Task: estimate the ωB97M-V//ωB97X-D3(BJ) result for the gas-phase dissociative ionization e⁻ + MoCl5(NMe3) → MoCl4(NMe3)⁺ + Cl + 2 e⁻ (remark: not checked against measurements).
Answer: thermochemical threshold energy at 0 K 9.71 eV

Task: estimate the PBE0-D3(BJ)//ωB97X-D3(BJ) result for the gas-phase dissociative electron attachment e⁻ + Si(CH2Ph)(OMe)3 → Si(OMe)3 + CH2Ph⁻ (remark: not checked against measurements).
Answer: thermochemical threshold energy at 0 K 2.64 eV

Q: What does CCSD(T)//ωB97X-D3(BJ) give for the gas-phase dissociative ionization e⁻ + PhNO2 → C6H4NO2 (SMILES O=[N+]([O-])c1[c]cccc1) + H⁺ + 2 e⁻ (parent molecule: nitrobenzene)?
A: The thermochemical threshold energy at 0 K is 18.52 eV.

Task: estimate the r²SCAN-D4//ωB97X-D3(BJ) result for I⁺ fragment ion production via e⁻ + CH₂ClI → CH₂Cl + I⁺ + 2e⁻ in the gas phase.
Answer: thermochemical threshold energy at 0 K 12.32 eV

Q: What does PBE0-D3(BJ)//ωB97X-D3(BJ) give for the reaction BiH₃(g) + e⁻ → BiH₂⁺(g) + H(g) + 2e⁻ (remark: not checked against measurements)?
A: The thermochemical threshold energy at 0 K is 10.67 eV.

Q: What does PBE0-D3(BJ)//ωB97X-D3(BJ) give for the gas-phase dissociative ionization e⁻ + SiF3(OSiMe3) → SiF3 + OSiMe3⁺ (rearranged) + 2 e⁻ (remark: not checked against measurements)?
A: The thermochemical threshold energy at 0 K is 12.05 eV.

Q: What does CCSD(T)//ωB97X-D3(BJ) give for the gas-phase dissociative electron attachment e⁻ + MgH(OiPr) → Mg(OiPr) + H⁻ (remark: not checked against measurements)?
A: The thermochemical threshold energy at 0 K is 2.24 eV.

Task: estimate the r²SCAN-D4//ωB97X-D3(BJ) result for H atom elimination from MoH(CO) upon gas-phase electron capture to leave the Mo(CO)⁻ anion (remark: not checked against measurements; a ground state's spin is unsure).
Answer: thermochemical threshold energy at 0 K 1.94 eV

Q: What does r²SCAN-D4//ωB97X-D3(BJ) give for the gas-phase ion-pair formation e⁻ + Sb(CF3)Cl2 → SbCl2⁺ + CF3⁻ + e⁻ (remark: not checked against measurements)?
A: The thermochemical threshold energy at 0 K is 8.93 eV.

Q: What does CCSD(T)//ωB97X-D3(BJ) give for ion-pair production in the gas phase (e + Nb(O)H₃ → NbH₃⁺ + O⁻ + e) (remark: not checked against measurements; some of this molecule's thresholds have a large triples correction)?
A: The thermochemical threshold energy at 0 K is 14.78 eV.

Q: What does ωB97M-V//ωB97X-D3(BJ) give for the gas-phase ion-pair formation e⁻ + Zn(OMe)2 → Zn(OMe)⁻ + OCH3⁺ (rearranged) + e⁻ (remark: not checked against measurements)?
A: The thermochemical threshold energy at 0 K is 8.96 eV.

Q: What does ωB97M-V//ωB97X-D3(BJ) give for the loss of H⁻ from BHI on gas-phase electron attachment to leave neutral BI (remark: not checked against measurements)?
A: The thermochemical threshold energy at 0 K is 2.09 eV.

Q: What does r²SCAN-D4//ωB97X-D3(BJ) give for electron-attachment-induced dissociation of gaseous VBr into V⁻ and a neutral bromine atom (remark: not checked against measurements; includes a large, rough spin-orbit shift)?
A: The thermochemical threshold energy at 0 K is 3.44 eV.

Task: estimate the PBE0-D3(BJ)//ωB97X-D3(BJ) result for the loss of F⁻ from SnFI₂ on gas-phase electron attachment to leave neutral SnI₂ (remark: not checked against measurements).
Answer: thermochemical threshold energy at 0 K -0.12 eV

Task: estimate the PBE0-D3(BJ)//ωB97X-D3(BJ) result for the gas-phase dissociative electron attachment e⁻ + n-C4F9 → 1-C4F8⁻ + F (parent molecule: nonafluorobutyl radical) (remark: not checked against measurements).
Answer: thermochemical threshold energy at 0 K 2.06 eV

Task: estimate the r²SCAN-D4//ωB97X-D3(BJ) result for the gas-phase ion-pair formation e⁻ + Rh(CNMe) → Rh⁺ + CNMe⁻ (as loosely held pieces) + e⁻ (CNMe: methyl isocyanide) (remark: not checked against measurements; an atom's spin-orbit lowering may be too small).
Answer: thermochemical threshold energy at 0 K 10.13 eV